DFT results

cubic Y2O3, bismuth at the yttrium position (BiY), on Y bonded to 6 O at 2.28 Å on average, magnetization 0 μB per cell at charge +2 and 1 μB per cell at charge +1 / HISS (remark: one charge is never the lowest (negative U); the host also self-traps holes; such barriers missed their lab check, and real ones can be far lower) / classical capture barrier from the configuration-coordinate curves (hole capture at charge +1) 0.26 eV / Marcus capture barrier (hole capture at charge +1) 0.20 eV
Ta (P42/mnm), Pd migration by the interstitial mechanism / r²SCAN (remark: not checked against measurements) / solution energy at the highest saddle (against bulk Pd) 3.74 eV
Ti-site Cu at the Σ5 (310)[001] symmetric tilt grain boundary of cubic rock-salt TiN, area per solute atom of 0.57 nm² / GGA-PBEsol (remark: not checked against measurements) / Rice-Wang change in the work of separation per solute atom (negative if embrittling) (solute at its most stable site on either fracture surface) -0.41 eV
ZnO, manganese at the zinc position (MnZn), 1×10^20 uncharged defects per cm³, each with 5 unpaired electrons / r²SCAN + T-matrix and Boltzmann transport (remark: this method missed its lab check; leaves out scattering by the defect's spin or reorientation) / lattice thermal conductivity at 300 K (perpendicular to c) 44.3 W/(m K) / lattice thermal conductivity at 300 K (along c) 48.6 W/(m K)
clean Cu(111) surface, In atom (bonded to 3 C, and to 3 Cu of the surface) of intact adsorbed InCp, at a coverage of 1.14/nm² / RPBE ΔSCF on r²SCAN+rVV10 geometries (remark: its lab check passed, but had no case like this; its calibration, in a metal, may not carry over) / core-level In 3d5/2 binding energy (from the Fermi level, calibrated to one measured line) 444.30 eV
amorphous ternary oxide containing indium and zinc in a mole ratio of 1 to 1, In atom (bonded to 5 O and 1 H; to 5 O without the defect; 1.92 Å from the defect) at an O vacancy with one H 4.1 Å away (charge -1; as H on metal; the missing O was bonded to 2 In and 2 Zn; the metals nearest to the vacant site are Zn at 1.6 Å, In at 1.8 Å, In at 2.5 Å, In at 3.1 Å and Zn at 3.3 Å) / HSE06 on r²SCAN geometries (remark: such values missed their lab check, which had only other elements; a learned potential made the glass; metals trap two of the electrons, and in HSE06 such forms are almost never as stable as charge +1) / quadrupole coupling C_Q of ¹¹⁵In -204 MHz
bare Al(111), band of the umbrella of CH3 bonded to Al (one mode per cell) at the reacting site after the step SiMe3* → SiMe2* + Me* (earlier: SiMe3(NMe2) dissociates at its bond to NMe2), 1.1 nm² cell / rev-vdW-DF2 (remark: such values missed their lab check in r2SCAN+rVV10; the product may have lower forms) / harmonic wavenumber 1156 cm-1
bare, unpassivated (-111) surface of the monoclinic polymorph of HfO2, surface O atom (bonded to 2 Hf, and to Zr of the adsorbate; 0.1 Å above the adsorbate-free surface's top heavy atom) beside intact adsorbed ZrCp(NMe2)3, at a coverage of 0.76/nm² / r²SCAN+rVV10 / shortest bond length O-Hf 2.06 Å / longest bond length O-Hf 2.17 Å / bond length O-Zr (to the adsorbate) 2.20 Å